Calculated properties

With r2SCAN meta-GGA, we obtain for an O vacancy holding one H (charge 0; as H on metal; the missing O was bonded to 2 Ga and 1 Zn; nearest metals Ga at 1.9 Å, Zn at 2.5 Å, Ga at 2.9 Å, Ga at 3.0 Å and In at 3.6 Å) in a-InGaZnO4 (remark: not checked against measurements; a learned potential made the glass; this form is never the stable one in HSE06) a standard deviation of the whole ESR pattern from In, Ga and H hyperfine splittings of 85.4 mT, a standard deviation of the whole ESR pattern from In, Ga and H hyperfine splittings (without the nucleus that adds most) of 6.1 mT and a participation ratio of the spin (as a share of a cell of about 170 atoms) of 0.035.